Simulation summary

Formula  System  Functional  Remark  Maximum total EI cross section [Å²]  Electron energy at the peak of the ionisation cross section [eV]
gaseous HfH2  name: hafnium dihydride  binary-encounter-Bethe (BEB) theory on G0W0 levels//ωB97X-D3(BJ)  not checked against measurements; spin-contaminated  7.50  50